Simulation summary

When La8Co3Ru (space group Cm) is calculated with r2SCAN meta-GGA, the bulk modulus is 30 GPa.